Calculations on the loss of one H atom from adsorbed CH3CH2I to the Ru(0001) surface, leaving CH3CHI* and H*, at a CO precoverage of 9.8 per nm² (1.02 nm² surface supercell) with r²SCAN+rVV10//rev-vdW-DF2 (remark: the same calculation in rev-vdW-DF2 missed its lab check on clean surfaces' barriers; further bonds break past the saddle) yield an activation barrier relative to the adsorbed reactant of 1.20 eV.
With RPBE//rev-vdW-DF2, we obtain for the splitting of surface-bound HCHO into surface-bound HCO and H on the iridium (111) surface already carrying 1.9 ethylcyclopentadienyl ligands per square nanometer (1.61 nm² surface supercell) (remark: the saddle is mainly another motion than the bond's breaking) an activation barrier relative to the adsorbed reactant of 0.20 eV and a reverse activation barrier from the separately adsorbed products of 1.20 eV.
Calculations on the ring-opening step cyclo[CCH(O)CH2CH2CCHCHCH]* -> CHCHCCH(O)CH2CH2CCH* on the Rh(100) surface with rev-vdW-DF2 (remark: this method missed its lab check) yield an activation barrier relative to the adsorbed reactant of 0.79 eV.
With rev-vdW-DF2, we obtain for Mo(PF3)6(ads) → Mo(PF3)5(ads) + PF3(ads) on N-covered Mo(110), initial N coverage 4.6 atoms nm⁻² (1.75 nm² surface supercell) (remark: this method missed its lab check on clean surfaces' barriers; the layer rearranges into a higher form than its reference, and a lower one may exist; the search may have missed a lower arrangement of the layer; only an estimate, as no saddle converged) an activation barrier relative to the adsorbed reactant of 2.11 eV and an apparent activation barrier, referenced to the gas-phase reactant of 1.56 eV.